PBE+D3(BJ) run on Mo₂Se₃Te [P3m1] finished: volume = 20.8 Å³/atom
PBEsol run on Li3Cu5O4 [C2] finished: energy of formation = -0.93 eV/atom